Calculations on polar Pca2₁ ZrO2 with anion-site C at 1.56% and charge-compensating O vacancies at 1.56% of the O sites (relaxed lattice, Zr32CO62 simulation cell) with r2SCAN (remark: not checked against measurements) yield a calculated band gap (counting any defect levels) of 2.89 eV.
With HSE06 on r2SCAN+rVV10 geometries, we obtain for calcium and tantalum co-doped tetragonal-phase Hf0.5Zr0.5O2 (P42/nmc), at 3.12% and 6.25% of cation sites, respectively (zero external stress, random alloy modelled by one Zr15Hf14Ta2CaO64 SQS) (remark: not checked against measurements; the tetragonal cell is distorted, and is tetragonal only on average) a calculated band gap (counting any defect levels) of 5.31 eV.
With LDA, we obtain for a bilayer of ZrSSe (Se-Zr-S from the bottom) on PtSe2 in AbC BaC stacking (sites lettered from the bottom, anions in capitals, strained to a common lattice) (remark: not checked against measurements) a calculated band gap of 0.24 eV.
Calculations on a bilayer of GaSe-type Ga2SSe (Se-Ga-Ga-S from the bottom) on PtSe2 in AbC AccA stacking (stacking order: bottom → top, anions: uppercase, in-plane lattices: strained to match) with HSE06 on r2SCAN+rVV10 geometries (remark: not checked against measurements) yield a calculated band gap of 1.88 eV.
Calculations on a CuInP2S6-type monolayer of AgSbP2S6 (structure relaxed starting from a polar configuration) with r2SCAN (remark: not checked against measurements; it has no polar well) yield a calculated band gap of 1.94 eV.
With r2SCAN+rVV10, we obtain for (Mg, Si)-codoped Al0.67Sc0.33N in the rocksalt structure (4.17% and 4.17% of cation sites, respectively) (zero external stress, random alloy modelled by one Al28Sc16Si2Mg2N48 SQS) (remark: the same calculation in HSE06 missed its lab check) a calculated band gap (counting any defect levels) of 1.72 eV.
With r2SCAN+rVV10, we obtain for GaN:Gd (33.3 cat%), layered hexagonal structure with the layers fixed flat (film constrained in plane to the (0001) net of the wurtzite phase, equibiaxial strain +1%, alloy modeled by one Ga32Gd16N48 SQS) (remark: the same calculation in HSE06 missed its lab check; 4f levels left out) a calculated band gap (counting any defect levels) of 1.55 eV.
With r2SCAN+rVV10, we obtain for a 6-layer stack of WS2 in AbA BcB CaC AbA BcB AbA stacking (sites lettered from the bottom, anions in capitals) (remark: not checked against measurements) a calculated band gap of 1.16 eV.
With PBEsol, we obtain for tetragonal (P42/nmc) ZrO2 with uncompensated vacancies on 1.56% of the O sites (clamped to the polar phase's (111) plane at 0% biaxial strain, in its own lowest orientation, Zr32O63 cell) (remark: not checked against measurements) a calculated band gap (counting any defect levels) of 1.17 eV.
With r2SCAN, we obtain for yttrium and phosphorus co-doped tetragonal-phase Hf0.5Zr0.5O2 (P42/nmc), at 3.12% and 3.12% of cation sites, respectively (zero external stress, random alloy modelled by one Hf15Zr15YPO64 SQS) (remark: not checked against measurements) a calculated band gap (counting any defect levels) of 4.73 eV.
With HSE06 on r2SCAN+rVV10 geometries, we obtain for Be-Ti co-doped wurtzite GaN with 4.17% Be and 4.17% Ti on the cation sites (zero stress, single Ga44Be2Ti2N48 SQS, lowest-energy unconstrained switching path found, 48 f.u. reversed) a calculated band gap (at the transition state) of 3.26 eV.
Calculations on polar orthorhombic (Pca21) Hf0.5Zr0.5O2 with Ca on 3.12% of the cation sites and W on 3.12% of the cation sites (stress-free, one quasi-random Hf15Zr15CaWO64 cell) with HSE06 on r2SCAN+rVV10 geometries (remark: not checked against measurements) yield a calculated band gap (counting any defect levels) of 3.90 eV.
Calculations on Ca- and Ta-codoped o-HfO2 (Pca2₁), Ca at 6.25% and Ta at 12.5% of the cation sublattice (mechanically free, single SQS configuration Hf26Ta4Ca2O64, uniform polarization flip, spacer layers turn polar and polar layers turn into spacers) with HSE06 on r2SCAN+rVV10 geometries yield a calculated band gap (at the transition state) of 5.49 eV.
With LDA, we obtain for antipolar orthorhombic (Pbca) HfO2 with Y on 12.5% of the cation sites and compensating vacancies on 3.12% of the O sites (clamped to the polar phase's (111) plane at -2% biaxial strain, in its own lowest orientation, one quasi-random Hf28Y4O62 cell) (remark: not checked against measurements) a calculated band gap (counting any defect levels) of 4.03 eV.
Calculations on zinc blende Al0.67Sc0.33N with Si on 2.08% of the cation sites and C on 2.08% of the anion sites (stress-free, one quasi-random Al31Sc16SiCN47 cell) with HSE06 on r2SCAN+rVV10 geometries (remark: this method missed its lab check) yield a calculated band gap (counting any defect levels) of 3.25 eV.
Calculations on Li-Sc co-doped wurtzite ZnO with 8.33% Li and 8.33% Sc on the cation sites (zero stress, single Zn40Li4Sc4O48 SQS, lowest-energy unconstrained switching path found, 48 f.u. reversed) with HSE06 on r2SCAN+rVV10 geometries yield a calculated band gap (at the transition state) of 2.73 eV.